Simulation summary

| Formula | System | Theory | Remark | Free-surface segregation energy from a substitutional site in bulk W (negative if bound) (solute on the TiN fracture surface) [eV] |
|---|---|---|---|---|
| zinc at the coincidence-lattice interface between the (001) faces of W and TiN | one solute per 0.80 nm² of interface, lattice-matched at 8:9 surface cells with a 45° twist, mismatch strain of -0.2% and -0.2% taken up by TiN | r2SCAN meta-GGA | not checked against measurements; an idealized interface, with no sites tried inside the TiN | 0.15 |